Within MS1, a neutral Se vacancy (site 3 of 3) in a sheet of HfSnSSe3 (cell size N_atoms = 24) (remark: doubtful) is found to have an electron affinity of 5.09 eV.
Within optPBE-vdW, the (11-20) facet of RuTlF6 (space group R-3m, rhombohedral) (11.5-Å-thick slab) is found to have an electron affinity of 7.29 eV.
Within r²SCAN+rVV10, an atomically thin sheet of HfZr2S3Se3 (space group R3, rhombohedral) (1L) (remark: doubtful) is found to have an electron affinity of 5.14 eV.
Within r²SCAN, the (10-10) facet of CsInBr3 (space group R-3, rhombohedral) (9.4-Å-thick slab) is found to have an electron affinity of 3.85 eV.
The (11-20) surface of CsNaPH (space group P3m1) (5.1 Å film) was studied in HISS, where its electron affinity equals 1.21 eV.
Within r²SCAN, the (010) facet of MgZn4Se4Te (space group Cm, monoclinic) (8.2-Å-thick slab) is found to have an electron affinity of 3.39 eV.
The (100) surface of SrS3 (space group Aea2) (10.1 Å film) was studied in GGA-PBEsol, where its electron affinity equals 3.51 eV.
The (11-20) facet of SnHgS2 (space group R-3m, rhombohedral) (7.3-Å-thick slab) was studied in r²SCAN, where its electron affinity equals 4.01 eV.
Within GGA-PBEsol, the (110) facet of Sn3GeSe4 (space group P2/c, monoclinic) (10.5-Å-thick slab) is found to have an electron affinity of 3.75 eV.
The (110) surface of CsAlSe2 (space group Ama2) (11.0 Å film) was studied in HSE (remark: doubtful: the cells may differ in a second way, such as a distortion that only some of them made, so their differences needn't come from the stated change), where its electron affinity equals 2.50 eV.
Within LDA, the (10-10) facet of LiRhS2 (space group P-3m1, trigonal) (6.2-Å-thick slab) is found to have an electron affinity of 5.64 eV.
An atomically thin sheet of SnGeSTe (space group Pm, monoclinic) (1L) was studied in SCAN+rVV10 (remark: doubtful), where its electron affinity equals 4.37 eV.
The (101) facet of germanium (space group P42/mnm, tetragonal) (9.7 Å film with H-terminated surfaces) was studied in r²SCAN+D3(BJ), where its electron affinity equals 3.43 eV.
The (010) facet of Sc2PtSn (space group P21/m, monoclinic) (4.4-Å-thick slab) was studied in r²SCAN, where its electron affinity equals 3.81 eV.
Within BEEF-vdW, the (100) facet of Cd2Zn3S2Se3 (space group Imm2, orthorhombic) (4.0-Å-thick slab) is found to have an electron affinity of 3.87 eV.
Within HISS+SOC, the (100) surface of Ca2CdAsBi (space group Cmc21) (4.5 Å film) is found to have an electron affinity of 3.33 eV.